Zn2SiO4 in Pnma / r2SCAN meta-GGA (remark: elastically unstable) / elastic constant (C11) 193 GPa / elastic constant (C12) 113 GPa / elastic constant (C13) 93.5 GPa / elastic constant (C22) 247 GPa / elastic constant (C23) 105 GPa / elastic constant (C33) 312 GPa
rhombohedral sodium gallium chromium oxide (Na₄GaCr₃O₈) in R3̄m / r2SCAN+U / electron density of states mass 2.0 m_e / effective density of conduction states at 300 K 6.8e+19 per cm³ / distance to the next conduction band of its spin 0.08 eV / hole mass 5.4 m_e / hole density of states mass 6.6 m_e / effective density of valence states at 300 K 4.3e+20 per cm³
tetragonal potassium copper selenide (KCu₂Se₂) in I4/mmm / r2SCAN meta-GGA / shear modulus 15.9 GPa / Young's modulus 41.8 GPa / Poisson ratio 0.32 / density 5.02 g/cm³ / hydrostatic bulk modulus 37.5 GPa / universal anisotropy index 0.71
monoclinic intermetallic LaCoRhGa₂ in P2₁/m / r2SCAN meta-GGA / electrons per atom (filled shells, Rh 4d) 8.4 / band centre from the Fermi level (filled shells, Rh 4d) -2.53 eV / electrons per atom (filled shells, Ga 4s) 1.2 / band centre from the Fermi level (filled shells, Ga 4s) -6.70 eV / electrons per atom (filled shells, Ga 4p) 2.2 / band centre from the Fermi level (filled shells, Ga 4p) -2.84 eV